Simulation summary

According to PET-MAD-S 1.6 (machine-learned potential), orthorhombic MoWVSi6 (Fmm2) (+4.5% [100]/[010] shear strain) has a strain-induced change in total energy of 17.44 meV per atom and a τ of 9.458 GPa.

According to PET-OMat-S (machine-learned potential), RuNi3Cu2Al4 (P3m1) has a modulus of rigidity (Hill average) of 44.60 GPa, a Hill-averaged Young's modulus of 120.7 GPa, an elastic tensor component C11 of 199.0 GPa, an elastic tensor component C12 of 121.7 GPa, an elastic tensor component C13 of 81.86 GPa and an elastic tensor component C33 of 268.3 GPa.

According to PBE0, rhombohedral Bi2Pd2ZrSr (R3m) has a computed VBM–CBM gap of 0.85 eV.

According to PBEsol, Nb2Ti2CN3 (Cmmm) (-0.75% uniaxial strain along [001]) has a unit cell dimension a of 6.125 angstrom, a unit-cell edge length b of 8.667 angstrom, a c lattice constant of 3.034 angstrom, a crystal density of 6.918 g/cm3, a mean nearest-neighbor separation of 2.134 angstrom and a shortest N–neighbor distance in the first coordination shell of 2.157 angstrom.

At the PBEsol level, monoclinic CdMg3O4 (Cm) shows an effective mass of electrons of 0.29 m0.

According to r²SCAN, monoclinic AlGaInP3 (Cm) (under biaxial strain of -1.6% in the (100) plane) has a maximum first-shell P–neighbour separation r_max of 2.545 angstrom and a strain along the (100) plane normal of 1.012 %.

At the MACE-MPA-0 (machine-learned potential) level, orthorhombic AlGa2P3 (Cmc2_1) (Cmc21 ordering, 56% unlike pairs) shows a cell volume per atom of 21.0 A^3/atom.

According to PBE+U, CsCaVF6 (Imma) has a cell volume per atom of 18.9 A^3/atom.

At the PBEsol level, monoclinic SnGe2SiO8 (C2/m) (-1% uniaxial strain parallel to [001]) shows an effective mass of electrons of 0.26 m0.

At the PW91 level, Li4SrSe2Br2 (P4/mmm) (-0.75% uniaxial strain along [110]) shows a mh* (harmonic average over directions) of 0.854 m0.

At the r²SCAN level, tetragonal GaMn3 shows a net magnetic moment μ of 0.47 μ_B/atom. Experiment gives it a saturation moment per atom of 0.1 μB (D0_22).

At the LAK level, rhombohedral InGaPSb (R3m) (+1.6% uniaxial strain parallel to [0001]) shows a cell volume per atom of 29.0 A^3/atom.